PbTe, sheet
functional: GGA-PBEsol
lowest optical phonon at the zone centre (negative if imaginary): 34.55 cm⁻¹

Zn2STe in P-4m2
functional: PET-OMat-S (machine-learned potential)
lowest optical phonon at the zone centre (negative if imaginary): 63.80 cm⁻¹

Al2SSe, two-dimensional crystal
functional: GGA-PBE
lowest optical phonon at the zone centre (negative if imaginary): 72.27 cm⁻¹

Te-I, pressure: 3 GPa
functional: vdW-DF-C09
lowest optical phonon at the zone centre (negative if imaginary): 67.08 cm⁻¹